DFT results

the aqueous cleavage of the Al-N bond of [Al(OH)3-NH2]⁻ (a cluster model of AlN in an alkali) by acid hydrolysis with H3O⁺ (3 further explicit waters, etchant at 1 mol/L, hydrolysis) was studied in PBE0-D3(BJ)/SMD//B3LYP-D4 (remark: this method missed its lab check; the change with temperature is unreliable; the metal has fewer neighbors than in many solids, so may react far more easily than its film; the metal may hold too few waters; ωB97M-V's barriers on metals are below measured ones), where its log10 of the Eyring rate per bond in s⁻¹ (80 °C, 1 mol/L of etchant) equals 9.1 and its log10 of the Eyring rate per bond in s⁻¹ (160 °C, 1 mol/L of etchant) equals 10.0.
Within r²SCAN+rVV10, a free-standing (110) film of 11 cation layers cut from zinc blende (F-43m) GaN (hkl relative to a 4.5 Å × 4.5 Å × 4.5 Å cell, unpassivated) (remark: not checked against measurements) is found to have a mean bond length of N bound to 3 cations (at the surface) of 1.88 Å and a mean Bader charge of N bound to 3 cations (at the surface) of -1.52 e.